Computed values

According to PBEsol+DMFT, Ni5Cu2Au2 (space group Immm) (-2% biaxial strain in the (001) plane) has a largest paramagnetic-state d-shell local moment at long times of 0.324 μ_B, a highest instantaneous on-site magnetic moment of the d electrons of 1.017 μ_B and a quasiparticle mass renormalisation of 2.300. At the PBEsol+DMFT level, GeMoSe3Te (space group Pm) shows a largest paramagnetic-state d-shell local moment at long times of 0.232 μ_B, a highest instantaneous on-site magnetic moment of the d electrons of 1.802 μ_B and a quasiparticle mass renormalisation of 1.116. At the PBEsol+DMFT level, Ti3MoAl2 (space group P4/mmm) shows a largest paramagnetic-state d-shell local moment at long times of 0.221 μ_B, a highest instantaneous on-site magnetic moment of the d electrons of 1.722 μ_B and a quasiparticle mass renormalisation of 1.185. At the PBEsol+DMFT level, cubic manganese ditelluride (space group Fd-3m) shows a largest paramagnetic-state d-shell local moment at long times of 3.279 μ_B and a highest instantaneous on-site magnetic moment of the d electrons of 3.482 μ_B. According to PBEsol+DMFT, FePt2Ga (space group I4/mmm) (+1% uniaxial strain along [001]) has a largest paramagnetic-state d-shell local moment at long times of 2.681 μ_B and a highest instantaneous on-site magnetic moment of the d electrons of 2.841 μ_B. At the PBEsol+DMFT level, tetragonal AsMnNi2 (space group P4/mmm) shows a largest paramagnetic-state d-shell local moment at long times of 2.921 μ_B and a highest instantaneous on-site magnetic moment of the d electrons of 3.217 μ_B. According to PBEsol+DMFT, trigonal Mo2Se10Sn2V (space group P-3m1) (using the Sn2VMo2S10 cell parameters) has a largest paramagnetic-state d-shell local moment at long times of 1.025 μ_B, a highest instantaneous on-site magnetic moment of the d electrons of 2.079 μ_B and a quasiparticle mass renormalisation of 1.636. According to PBEsol+DMFT, tetragonal Ni3Zn (space group I4/mmm) has a largest paramagnetic-state d-shell local moment at long times of 0.239 μ_B, a highest instantaneous on-site magnetic moment of the d electrons of 0.994 μ_B and a quasiparticle mass renormalisation of 1.918. According to PBEsol+DMFT, orthorhombic FePdRh6 (space group Pmm2) (remark: not the ground state) has a largest paramagnetic-state d-shell local moment at long times of 2.716 μ_B and a highest instantaneous on-site magnetic moment of the d electrons of 2.923 μ_B. According to PBEsol+DMFT, monoclinic CuO3Rh (space group C2/m) has a largest paramagnetic-state d-shell local moment at long times of 0.648 μ_B, a highest instantaneous on-site magnetic moment of the d electrons of 1.313 μ_B and a quasiparticle mass renormalisation of 2.074. According to PBEsol+DMFT, RhCu4Ag4 (space group I4/mmm) has a largest paramagnetic-state d-shell local moment at long times of 0.111 μ_B, a highest instantaneous on-site magnetic moment of the d electrons of 1.108 μ_B and a quasiparticle mass renormalisation of 1.099. At the PBEsol+DMFT level, CrCoF6 (space group R-3) shows a largest paramagnetic-state d-shell local moment at long times of 3.861 μ_B and a highest instantaneous on-site magnetic moment of the d electrons of 3.878 μ_B. At the PBEsol+DMFT level, cubic Fe6NiPt (space group Fm-3m) (ε_biax = +2.25% in the (110) plane, all other strains zero) shows a largest paramagnetic-state d-shell local moment at long times of 2.062 μ_B and a highest instantaneous on-site magnetic moment of the d electrons of 2.522 μ_B. According to PBEsol+DMFT, CsRbNbCl4Br2 (space group I-4m2) (+1.5% uniaxial strain along [001]) has a largest paramagnetic-state d-shell local moment at long times of 0.924 μ_B and a highest instantaneous on-site magnetic moment of the d electrons of 1.613 μ_B. At the PBEsol+DMFT level, tetragonal CoMnPt2 (space group I4/mmm) (remark: not the ground state) shows a largest paramagnetic-state d-shell local moment at long times of 3.611 μ_B and a highest instantaneous on-site magnetic moment of the d electrons of 3.774 μ_B. At the PBEsol+DMFT level, D03 triiron aluminide (+1% biaxial strain parallel to (111)) shows a largest paramagnetic-state d-shell local moment at long times of 2.230 μ_B and a highest instantaneous on-site magnetic moment of the d electrons of 2.553 μ_B. According to PBEsol+DMFT, Cs2Li2RhO4 (space group Immm) (+1% biaxial strain in the (001) plane) has a largest paramagnetic-state d-shell local moment at long times of 0.762 μ_B and a highest instantaneous on-site magnetic moment of the d electrons of 1.413 μ_B. At the PBEsol+DMFT level, tetragonal CCr2PtW (space group P4/mmm) (+0.5% biaxial strain parallel to (001)) shows a largest paramagnetic-state d-shell local moment at long times of 0.861 μ_B, a highest instantaneous on-site magnetic moment of the d electrons of 2.198 μ_B and a quasiparticle mass renormalisation of 1.728. At the PBEsol+DMFT level, monoclinic Au2CoCuSn2 (space group C2/m) shows a largest paramagnetic-state d-shell local moment at long times of 0.607 μ_B, a highest instantaneous on-site magnetic moment of the d electrons of 1.490 μ_B and a quasiparticle mass renormalisation of 1.685. According to PBEsol+DMFT, cubic Laves phase Co2Y (space group Fd-3m) has a largest paramagnetic-state d-shell local moment at long times of 0.338 μ_B, a highest instantaneous on-site magnetic moment of the d electrons of 1.484 μ_B and a quasiparticle mass renormalisation of 1.615. According to PBEsol+DMFT, Mg4NiPtS8 (space group C2/m) (+0.8% uniaxial strain along [100]) has a largest paramagnetic-state d-shell local moment at long times of 0.166 μ_B, a highest instantaneous on-site magnetic moment of the d electrons of 1.136 μ_B and a quasiparticle mass renormalisation of 1.112. At the PBEsol+DMFT level, Co4RuNi (space group P-6m2) shows a largest paramagnetic-state d-shell local moment at long times of 0.848 μ_B, a highest instantaneous on-site magnetic moment of the d electrons of 1.639 μ_B and a quasiparticle mass renormalisation of 2.113. At the PBEsol+DMFT level, K2H4CoS2O10 (space group P-1) shows a largest paramagnetic-state d-shell local moment at long times of 2.879 μ_B and a highest instantaneous on-site magnetic moment of the d electrons of 2.900 μ_B. According to PBEsol+DMFT, monoclinic AsSe4Ti (space group P2/m) has a largest paramagnetic-state d-shell local moment at long times of 0.061 μ_B, a highest instantaneous on-site magnetic moment of the d electrons of 1.480 μ_B and a quasiparticle mass renormalisation of 1.034. At the PBEsol+DMFT level, MoGe3S4Se4 (space group P3m1) shows a largest paramagnetic-state d-shell local moment at long times of 0.292 μ_B, a highest instantaneous on-site magnetic moment of the d electrons of 1.878 μ_B and a quasiparticle mass renormalisation of 1.147. According to PBEsol+DMFT, cubic ordered Hf0.5Ti0.5Ir3 (space group Fm-3m) has a largest paramagnetic-state d-shell local moment at long times of 0.043 μ_B, a highest instantaneous on-site magnetic moment of the d electrons of 1.562 μ_B and a quasiparticle mass renormalisation of 1.008. According to PBEsol+DMFT, hexagonal Co3FeNi3 (space group P63/m) (-3.6% biaxial strain parallel to (0001)) has a largest paramagnetic-state d-shell local moment at long times of 2.087 μ_B and a highest instantaneous on-site magnetic moment of the d electrons of 2.493 μ_B. At the PBEsol+DMFT level, rhombohedral F6GePd (space group R-3m) shows a largest paramagnetic-state d-shell local moment at long times of 0.049 μ_B and a highest instantaneous on-site magnetic moment of the d electrons of 1.026 μ_B. At the PBEsol+DMFT level, AlB2-type niobium diboride (space group P6/mmm) (ε_biax = +3.6% in the (10-10) plane, all other strains zero) shows a largest paramagnetic-state d-shell local moment at long times of 0.095 μ_B, a highest instantaneous on-site magnetic moment of the d electrons of 1.683 μ_B and a quasiparticle mass renormalisation of 1.077. At the PBEsol+DMFT level, CoNi4Ag3 (space group Cmmm) shows a largest paramagnetic-state d-shell local moment at long times of 1.662 μ_B and a highest instantaneous on-site magnetic moment of the d electrons of 1.870 μ_B. At the PBEsol+DMFT level, NbCo3NiAg (space group R3m) (at 6 GPa) shows a largest paramagnetic-state d-shell local moment at long times of 0.487 μ_B, a highest instantaneous on-site magnetic moment of the d electrons of 1.762 μ_B and a quasiparticle mass renormalisation of 1.803. At the PBEsol+DMFT level, trigonal Ba3MnO6Sb2 (space group P-3m1) (at 6 gigapascals) shows a largest paramagnetic-state d-shell local moment at long times of 4.710 μ_B and a highest instantaneous on-site magnetic moment of the d electrons of 4.742 μ_B.